compound & symmetry & system & method & remark & result \\
\hline
amorphous 10:1:1 indium-gallium-zinc oxide & - & O atom (bonded to 4 In at 2.04 to 2.56 Å), defect-free quenched configuration #4 & HSE06 on r2SCAN geometries & such values missed their lab check; a learned potential made the glass & nuclear quadrupole coupling constant C_Q of ¹⁷O 4.20 MHz \\
single gas-phase pair of neutral Ge and Rb atoms & - & lowest electronic state found, interaction energy divided by the bare nuclear Coulomb repulsion & scalar-relativistic r2SCAN & not checked against measurements & interatomic screening function at 0.3 Å separation 0.135; interatomic screening function at 0.35 Å separation 0.106; interatomic screening function at 0.4 Å separation 0.0845; interatomic screening function at 0.45 Å separation 0.0678; interatomic screening function at 0.5 Å separation 0.0552; interatomic screening function at 0.6 Å separation 0.0377 \\
Ir & Fm-3m, no. 225 & vacancy-mediated migration of ruthenium, substitutional on the Ir site, paired with V_Ir & optB86b-vdW on r2SCAN geometries & - & local magnetic moment on Ru in the transition state 0.0 μ_B \\
amorphous In-Ga-Zn oxide (In:Ga:Zn = 4:2:3) & - & O atom (bonded to 3 In and 1 Zn; 2.64 Å from the defect) at interstitial H (charge -1; as H on metal; nearest metals In at 2.0 Å, In at 2.0 Å, In at 2.3 Å, Zn at 3.0 Å and Zn at 3.0 Å) & LAK on r2SCAN geometries & such values missed their lab check; a learned potential made the glass; usually not the lowest form at this charge; includes a lasting rearrangement of the glass & nuclear quadrupole coupling constant C_Q of ¹⁷O -2.83 MHz \\
initially bare bixbyite In2O3(111), after adsorbing 10.1 H per nm² & - & removal of one surface atom as H2O(g), 1.78 nm² cell & rev-vdW-DF2//r2SCAN+rVV10 & not checked against measurements; a rebuilt layer, which a real surface needn't reach; an upper bound; electrons probably enter the slab's conduction band, so it's sensitive to the cell and method & removal energy of the most easily removed site found, with surface species providing any ligands 0.73 eV \\
rhombohedral AlF3 & - & Zn_i defect & HSE06 & a lower state may be missing; this method missed its lab check on levels & ZPL energy for hole capture by the +1 charge state 6.46 eV; relaxation energy E_rel (hole capture, initial charge +1) 2.03 eV; average phonon energy ⟨ħω⟩ for hole trapping at a defect of charge +1 57 meV; Huang–Rhys factor S (lower bound, hole capture, q = +1) 35.4; classical activation energy for non-radiative capture of a hole by the defect with charge +1 2.42 eV; emission peak energy for radiative hole capture in charge state +1 4.43 eV \\
Ru(0001), with a quarter layer of O in hcp hollows (2×2) & - & surface Ru atom (bonded to 9 Ru, and to Cl of the adsorbate; 1.2 Å below the adsorbate-free surface's top heavy atom; one of 2 alike) beside intact adsorbed ZrCl4, coverage 0.99 per nm² & PBEsol ΔSCF on r2SCAN+rVV10 geometries & its lab check passed, but had no case like this & Ru 3d5/2 binding energy (referenced to the Fermi level, calibrated to one measured line) 279.74 eV; Ru 3d5/2 relative binding energy (substrate line set to zero) -0.25 eV \\
pristine am-InGaZnO4 surface & - & surface Zn atom (bonded to 3 O, and to N of the adsorbate; 1.6 Å below the adsorbate-free surface's top heavy atom) beside reacted ZrCp(NMe2)3 (split into C9H17N2Zr (on O and Zn) and C2H6N (on Ga)), adsorbed at an areal density of 0.86/nm² & PBEsol ΔSCF on r2SCAN+rVV10 geometries & its lab check passed, but had no case like this; one small patch, and a learned potential made the glass; its calibration, in a metal, may not carry over; other products may be lower & Zn 2p3/2 binding energy (referenced to the vacuum level of the adsorbate-free surface, calibrated to one measured line) 1026.94 eV \\
amorphous In-Ga-Zn oxide (In:Ga:Zn = 5:1:3) & - & Zn atom (neighbours O at 1.93, 1.94 and 2.04 Å; H at 1.64 Å; nearest metal In at 2.75 Å; 1.64 Å from the defect) at an O vacancy holding one H (charge -1; as H on metal; the missing O was bonded to 3 In and 1 Zn; nearest metals In at 1.9 Å, Zn at 2.3 Å, In at 2.3 Å, In at 2.5 Å and In at 3.7 Å) & HSE06 ΔSCF on r2SCAN geometries & not checked against measurements; a learned potential made the glass; it may ionize in a larger cell; metals trap two of the electrons, and in HSE06 such forms are almost never as stable as charge +1; without the cell's charged background, about 0.2 eV higher per unit of positive charge & ΔBE(Zn 2p) relative to the Zn mean in the defect-free film -0.65 eV \\
solid C10H24Cl2N6Si (SMILES CN(C)C(=N[Si](Cl)(Cl)N=C(N(C)C)N(C)C)N(C)C) & - & hypothetical molecular crystal, P21/c, primitive cell containing 4 f.u., structure prototype: the Ge analog & rev-vdW-DF2 & - & mean distance between bonded silicon and chlorine atoms 2.128 Å; mean distance between bonded silicon and nitrogen atoms 1.665 Å; shortest intermolecular d(N···H) 2.48 Å; shortest intermolecular d(Cl···H) 2.71 Å; shortest intermolecular d(Si···H) 3.16 Å \\
monoclinic HfO2 & P21/c & Tc on Hf's site, net spin 0 μB at charge -3 and 1 μB at charge -4, in a metastable form at charge -3 & HSE06 & one charge is never the lowest (negative U); a lower electronic state was found; such barriers missed their lab check, and real ones can be far lower & classical barrier for electron capture at charge state -3 (configuration-coordinate diagram) 0.12 eV; Eb (Marcus), electron capture, q = -3 0.13 eV \\
α-cristobalite SiO2(101) surface with 4.9 single silanols/nm² & - & etch step (*O)HfF3 + HF(g) + H2O(g) → *OH + HfF4(g) + H2O(g) (HF breaking the last Hf-O back bond, with H2O as the proton's relay; once the site has reacted with 2 HF; Hf in place of the reacting Si atom; the site also has a dative bond to *OH), periodic slab with a lateral area of 1.63 nm² & RPBE//r2SCAN+rVV10 & not checked against measurements; the reference surface relaxed to a lower form & ΔE_rxn with reactants and products at infinite separation -0.22 eV; reaction energy from separated reactants to separated products at the most favorable site found -0.24 eV; reaction energy from separated reactants to adsorbed products -0.45 eV; ΔE_des for removal of both gas-phase products 0.23 eV \\
five-coordinate site of GaF3(01-12) & - & reaction Ga(NMe2)2* + F* + HNMe2(g) → Ga(NMe2)3* + HF(g) at a top Ga atom (originally bonded to 5 F), lateral cell area of 2.01 nm² & rev-vdW-DF2//r2SCAN+rVV10 & not checked against measurements; a state may be metastable & ΔE of ligand uptake 0.24 eV \\
AlN & - & Ir_Al defect, charge-state-specific ground-state geometry & HSE06 & not checked against measurements & relaxation volume (charge state +1, electron reservoir at the VBM) 4.1 Å^3; charge-state +1 relaxation volume, Fermi level pinned to the conduction band edge 11.1 Å^3; formation energy shift per percent of tensile biaxial (001) strain, q = +1, at EF = EV -79 meV/%; strain derivative of the defect formation energy for uniaxial stress along [100] (tensile strain positive), charge state +1, EF at the VBM, minimum over defect orientations -49 meV/%; upper limit over orientations of the formation energy vs. tensile strain slope, uniaxial stress along [100], charge +1, Fermi energy at the valence band edge 14 meV/% \\
gas-phase reaction GeMe3(OiPr) → GeHMe3 + Me2CO & - & - & transition-state theory on PBE0-D3(BJ) & not checked against measurements & lg(k∞/s⁻¹) at T = 200 °C -13.9; lg(k∞/s⁻¹) at T = 300 °C -9.2; lg(k∞/s⁻¹) at T = 400 °C -5.9 \\
gaseous AsMe2(NiPr2) & - & - & PBE0-D3(BJ) & - & As-C bond distance, center to ligand 1.959 Å; As-N bond distance, center to ligand 1.842 Å; partial charge on the central As from IAO population analysis 0.68 e; QTAIM atomic charge q(As) at the central atom 1.13 e \\
C & Fd-3m, no. 227 & K_C defect, 1 × 10^20 defects per cm^3, each with charge +1 and 2 unpaired electrons, no phonon scattering by free carriers & PBEsol (partly with r2SCAN force constants) + T-matrix and Boltzmann transport & the same calculation in r2SCAN missed its lab check on dopants that give free carriers; leaves out scattering by the defect's spin or reorientation; from a small supercell, whose images affect the defect strongly; rough, as it relaxed to another structure than r2SCAN's; that move may be an artifact of one k-point; rough, as its distortion may be an artifact of one k-point & lattice thermal conductivity at room temperature with defect scattering from the mass difference only 834 W/(m·K); LTC at room temperature with the defect modelled solely by changes in interatomic force constants 590 W/(m·K) \\
GaN & - & V_N-O_N associate, charge-state-specific ground-state geometry & DD-r2SCAN & the pair may not be bound; not checked against measurements & lowest principal elastic dipole moment at charge +2 and EF = Ev (positive sign: defect expands the lattice) -3.7 eV; intermediate principal value of the elastic dipole tensor (positive = expansive) for charge state +2, Fermi level at the VBM 1.3 eV; largest elastic dipole eigenvalue at charge +2, Fermi energy at the valence-band maximum (positive if the lattice expands) 3.6 eV \\
4H-CSi & P63mc, no. 186 & Ir_i defect, charge-state-specific ground-state geometry & DD-r2SCAN & not checked against measurements & relaxation volume ΔV_rel of the 0 charge state 21.2 Å^3; strain derivative of the formation energy in charge state 0 under tensile biaxial strain in the (001) plane -621 meV/%; minimum ∂E_form/∂ε over orientations, uniaxial tension along [100] with lateral relaxation, charge state 0 -283 meV/%; dE_f/dε for uniaxial stress ∥ [100] (ε > 0 in tension, q = 0, max. over orientations) -196 meV/% \\
Mn_Zr defect in a free-standing 1T-ZrS2 monolayer & - & - & HSE06 & one charge is never the lowest in HSE06 (negative U); such values missed their lab check & double donor level (+2/+1) above Ev 0.25 eV; double donor level (+2/+1) below Ec 1.80 eV; (+2/+1) charge transition level relative to the vacuum level -6.86 eV \\
gaseous InMe2(CH2Ph)⁺ & - & doublet, cation of: (benzyl)dimethylindium & ωB97X-D3(BJ) & - & zero-point energy EZP 5.163 eV \\
aqueous cleavage of the Si-N bond of Si(NH2)3-NHSiH3 (a cluster model of silicon nitride) by NH2OH (by its O) & - & extra explicit waters: 3, etchant: 1 M, mechanism: associative & r2SCAN-D4/SMD//B3LYP-D4 & this method missed its lab check & Gibbs free energy of the reactant complex relative to the separated reactants at 25 °C 9.0 kJ mol⁻¹; Gibbs energy of activation for TS1 measured from the separated reactants (Si-O formation and H transfer, 25 °C) 57.5 kJ mol⁻¹; relative Gibbs energy of intermediate 1 (adduct, 25 °C, separated reactants = 0) -5.7 kJ mol⁻¹; free energy of intermediate 2 (an adduct) with respect to the isolated reactants at 25 °C 41.1 kJ mol⁻¹; Gibbs free energy of TS3 (Si-N bond cleavage and H transfer) relative to the separated reactants at 25 °C 46.9 kJ mol⁻¹; Gibbs free energy change from the separated reactants to the product complex at 25 °C -34.9 kJ mol⁻¹ \\
vacuum-separated Hf0.5Zr0.5O2 (101) slab containing 5 cation planes and constructed from the tetragonal structure (space group P42/nmc) & - & Miller indices referred to a 3.6 × 3.6 × 5.2 Å cell, alternating Hf and Zr planes, 2 H2O adsorbed per 45 Å² cell on each surface & PBEsol on r2SCAN+rVV10 geometries & not checked against measurements & energy of the parent bulk crystal relative to the bulk monoclinic (P21/c) phase 106.6 meV per cation \\
indium- and tungsten-doped TiO2 anatase (2 In and 1 W in place of titanium in 8 formula units) & - & lowest-energy configuration found, zero stress & PBEsol & the same calculation in r2SCAN+rVV10 missed its lab check; these methods wrongly put other TiO2 phases below rutile & relative phase energy E − E(rutile) -5.5 meV per formula unit \\
rupture of the Si–N linkage upon OH⁻ attack on Si(NHSiH3)F2–NHSiH3 (a molecular model of silicon nitride) in aqueous media & - & plus 3 explicit H2O, etchant conc. 1 M, proceeding associatively on a path other than the lowest found & PBE0-D3(BJ)/SMD//B3LYP-D4 & this method missed its lab check; ωB97M-V's Si-N barriers are far below those from measured etch rates & Gibbs energy of activation at 25 °C taken as the largest increase from the reactants or any preceding minimum 50.0 kJ mol⁻¹ \\
pristine (0001) facet of Co & - & ordered monolayer of the alkyne C6H10 (R-C≡CH → RCC* + ½ H2, R = butyl), 3.81 × 10¹⁴ molecules/cm², 1 per cell & optB88-vdW on rev-vdW-DF2 geometries & not checked against measurements; noisy by about 0.05 eV & work function Φ of the uncoated substrate 5.23 eV \\
gaseous Zr(NMe2)3(OiPr) & - & - & PBE0-D3(BJ) & - & molecular dipole moment 0.45 D; energy of the highest occupied molecular orbital -5.86 eV; theoretical HOMO-LUMO energy gap 5.56 eV; zero-point vibrational energy (ZPVE) 895.3 kJ mol⁻¹; standard absolute molar entropy, 298 K 657 J/(mol K); harmonic IR peak position of the most intense band 2962 1/cm \\
beta-N4Si3 & P63/m, no. 176 & Ge_N defect, charge +2, spin 1/2, on the N site with 3 Si at a mean 1.73 Å, about C1 symmetry, nucleus: Si with 3 N at 1.68 to 1.70 Å and 1 Ge at 2.35 Å, 2.35 Å from the atom with the most spin & PBEsol on HSE06 geometries & this charge is never the stable one; the isotropic part lacks core polarization & Fermi-contact hyperfine coupling a for silicon-29 -65.1 MHz; anisotropic part b of the silicon-29 hyperfine interaction (where A∥ = a + 2b) -14.9 MHz \\
the gas-phase ion-pair formation e⁻ + ScCl2(NHMe) → ScCl2⁻ + NHMe⁺ (rearranged) + e⁻ & - & - & PBE0-D3(BJ)//ωB97X-D3(BJ) & not checked against measurements & minimum energy thermochemically required for the reaction at 0 K 8.68 eV \\
Al0.67Sc0.33N (wurtzite), Ga content 16.7% of cation sites & - & (0001) film, -3% epitaxial strain, one Al24Sc16Ga8N48 SQS supercell, single-domain state & LDA & not checked against measurements & elastic constant C11 326 GPa; elastic constant C12 174 GPa; elastic constant C13 145 GPa; elastic constant C33 289 GPa; elastic constant C44 71 GPa \\
amorphous 1:2:1 indium-gallium-zinc oxide & - & O atom (neighbours Ga at 1.82 Å (which has 4 O), Ga at 1.96 Å (6 O), Zn at 1.97 Å (5 O)), defect-free quenched configuration #3 & r2SCAN ΔSCF & not checked against measurements; a learned potential made the glass & ΔBE(O 1s) relative to the O mean in the defect-free film -0.06 eV \\
Pt(111) bearing 0.9 terrace Cl per nm² & - & etch step *PtCl3 + *Cl → PtCl4(g) (the Pt is an adatom, and takes Cl from the terrace), lateral cell area of 1.07 nm² & r2SCAN+rVV10 & its electronic state is in doubt; the open-shell product is less sure & ΔZPE of reaction with the products at infinite separation -0.02 eV \\